## Fe2Rh2Pt5 (Fmmm), (010) surface, 11.4 Å film
r²SCAN results
DOS near EF (about ±0.2 eV): 0.779 states/eV per atom
spin polarization near the Fermi level: -21.62 %
max. atomic spin moment ms: 3.437 μ_B

## RuPdGa2 intermetallic (P4/mmm, tetragonal), (110) surface plane, 8.6 Å film
HSE results
DOS near EF (about ±0.2 eV): 0.279 states/eV per atom

## MoCo2Pt (I-4m2)
GGA-PBEsol results
DOS near EF (about ±0.2 eV): 1.075 states/eV per atom
mean magnitude of the group velocity on the Fermi surface: 2.561 10⁵ m/s
spin polarization near the Fermi level: -31.85 %
shear modulus (VRH average): 130.2 GPa
polycrystalline Young's modulus (Hill): 338.1 GPa
elastic tensor component C11: 379.0 GPa

## CrIr2Zn (P4/mmm)
PBEsol+SOC results
DOS near EF (about ±0.2 eV): 0.696 states/eV per atom

## niobium vanadium carbide (Nb2V2C3) (C2/m, monoclinic), (001) surface plane, 5.0 Å film
GGA-PBEsol results
DOS near EF (about ±0.2 eV): 0.755 states/eV per atom

## AuCu2Sn3 intermetallic (P-3m1, trigonal), (10-10) surface plane, 7.3 Å film
GGA-PBEsol results
DOS near EF (about ±0.2 eV): 0.553 states/eV per atom

## PtAg2Cu3 intermetallic (Pmmm, orthorhombic)
HSE results
DOS near EF (about ±0.2 eV): 0.249 states/eV per atom

## zirconium telluride (Zr5Te4) (I4/m, tetragonal), (101) surface plane, 3.6 Å film
GGA-PBEsol results
DOS near EF (about ±0.2 eV): 0.980 states/eV per atom

## La2Rh2Pd intermetallic, (100) slab, about 9 Å thick (on the ordered crystal's own axes), with Lu for the outermost La
PBEsol+U results
DOS near EF (about ±0.2 eV): 0.775 states/eV per atom

## yttrium hafnium antimonide (YHfSb) (P4/nmm, tetragonal)
r²SCAN results
DOS near EF (about ±0.2 eV): 0.754 states/eV per atom

## CaYPt2 intermetallic, (110) slab, about 10 Å thick (on the ordered crystal's own axes), with Ba for the outermost Ca
HSE results
DOS near EF (about ±0.2 eV): 0.397 states/eV per atom

## BaRu2BP (I4mm, tetragonal), (100) surface plane, 4.0 Å film
r²SCAN results
remark: doubtful
DOS near EF (about ±0.2 eV): 0.449 states/eV per atom

## Ta2NbWC4 (R3m)
N12 results
DOS near EF (about ±0.2 eV): 0.350 states/eV per atom

## VCr intermetallic (Fd-3m, cubic), (111) surface plane, 10.0 Å film
LDA results
DOS near EF (about ±0.2 eV): 1.100 states/eV per atom

## Zr5Ru4Ni intermetallic (P4/mmm, tetragonal)
HSE12s results
DOS near EF (about ±0.2 eV): 0.509 states/eV per atom

## Fe2Pt2Pd5 (C2/m), (010) surface, 7.6 Å film
HISS results
remark: doubtful: the cells may be in different spin or electronic states, so their differences needn't come from the stated change
DOS near EF (about ±0.2 eV): 0.351 states/eV per atom
spin polarization near the Fermi level: -40.71 %
max. atomic spin moment ms: 3.620 μ_B